First-principles data

1. Cd₄MgHgBe₂Te₈ (space group Imm2), +2.4% shear strain between [001] and [010]: PBE0 calculated band gap Eg 2.33 eV
2. In₅AuAlN₇ (space group R3m): OFR2 calculated band gap Eg 0.00 eV
3. LiSnNO (space group Pmmn): DD-RSH-CAM calculated band gap Eg 2.75 eV
4. KClF₆ (space group R-3m): DD-RSH-CAM calculated band gap Eg 7.20 eV
5. ZrNbMn2 (space group I41/amd), spins alternating (110) planes: BEEF-vdW calculated band gap Eg 0.00 eV
6. Mn₂Fe₂Ni₃ (space group Imm2): PBEsol+DMFT calculated band gap Eg 0.00 eV
7. Pt₄Ni₄Ga (space group I4/mmm): HSEsol calculated band gap Eg 0.00 eV
8. FeCu₂Al₄ (space group R3m): GGA-PBEsol calculated band gap Eg 0.00 eV
9. Ta₃Nb (space group Cmcm), +2.25% shear strain between [001] and [100]: WC calculated band gap Eg 0.00 eV
10. Ni₂InSn₃ (space group P4₂/mcm): r2SCAN meta-GGA calculated band gap Eg 0.00 eV
11. TiRu (space group Imma): optB86b-vdW calculated band gap Eg 0.00 eV; vs expt.: TiRu (B2, Pm-3m): band gap 0 eV (a metal, no gap)
12. TaMo₃Ni₂Co₂ (space group Fmm2): HSE06 hybrid DFT calculated band gap Eg 0.00 eV
13. Mg₅PdIn₂ (space group I4/mmm), +1% biaxial strain in the (001) plane: HSE06 hybrid DFT calculated band gap Eg 0.00 eV
14. GeSi₂ (space group P-3m1), -2.4% biaxial strain in the (0001) plane: BEEF-vdW calculated band gap Eg 0.16 eV
15. La2Mo4O15 (space group P21/c), +0.5% biaxial strain in the (001) plane: r2SCAN0+SOC calculated band gap Eg 5.75 eV
16. beta-TaNO (space group P2₁/c), at 5 GPa: GGA-PBEsol calculated band gap Eg 1.85 eV; vs expt.: TaNO (P21/c) at ambient pressure: band gap 2.4 eV